Simulation summary

r2SCAN meta-GGA gives Sr2CdReO6 (space group C2/m, #12) a nearest neighbours (Re–O) of 1.87 Å, a nearest neighbours (Cd–O) of 2.24 Å and a nearest neighbours (Sr–O) of 2.52 Å.
r2SCAN+rVV10 gives Cs2Cd3SiAs4 (space group C222, #21) a nearest neighbours (Si–As) of 2.45 Å, a nearest neighbours (Cd–As) of 2.69 Å and a nearest neighbours (Cs–As) of 3.64 Å.
r2SCAN+rVV10 predicts that RbLiPtCl6 (space group P312, #149) has a nearest neighbours (Pt–Cl) of 2.33 Å, a nearest neighbours (Li–Cl) of 2.52 Å and a nearest neighbours (Rb–Cl) of 3.23 Å.
r2SCAN meta-GGA gives Sr2Pd6BP (space group R-3m, #166) a nearest neighbours (Pd–B) of 2.12 Å, a nearest neighbours (Pd–P) of 2.45 Å and a nearest neighbours (Sr–Pd) of 3.10 Å.
r2SCAN meta-GGA gives Rb2KPaF8 (space group I-4m2, #119) a nearest neighbours (Pa–F) of 2.22 Å, a nearest neighbours (K–F) of 2.76 Å and a nearest neighbours (Rb–F) of 2.79 Å.
r2SCAN meta-GGA gives ScRhPdGa (space group I-4m2, #119) a nearest neighbours (Rh–Ga) of 2.73 Å, a nearest neighbours (Sc–Pd) of 2.73 Å and a nearest neighbours (Sc–Rh) of 2.73 Å.
r2SCAN+U+rVV10 gives LiTlVI6 (space group C2, #5) a nearest neighbours (V–I) of 2.76 Å, a nearest neighbours (Li–I) of 2.88 Å and a nearest neighbours (Tl–I) of 3.18 Å.
r2SCAN meta-GGA gives Sc5Sb3N (space group P63/mcm, #193) a nearest neighbours (Sc–N) of 2.30 Å and a nearest neighbours (Sc–Sb) of 2.91 Å.
r2SCAN meta-GGA gives CaAu4Si2 (space group Cmmm, #65) a nearest neighbours (Si–Si) of 2.37 Å, a nearest neighbours (Au–Si) of 2.47 Å and a nearest neighbours (Ca–Au) of 3.17 Å.
r2SCAN meta-GGA gives Y3Pt2Au (space group P4/mmm) a nearest neighbours (Y–Pt) of 3.01 Å and a nearest neighbours (Y–Au) of 3.10 Å.
r2SCAN meta-GGA predicts that Sr2CaCu2 (space group P4/mbm, #127) has a nearest neighbours (Cu–Cu) of 2.47 Å, a nearest neighbours (Sr–Cu) of 3.26 Å and a nearest neighbours (Ca–Cu) of 3.31 Å.
r2SCAN meta-GGA predicts that MgGeB2O6 (space group C2/c, #15) has a nearest neighbours (B–O) of 1.44 Å, a nearest neighbours (Ge–O) of 1.79 Å and a nearest neighbours (Mg–O) of 1.98 Å.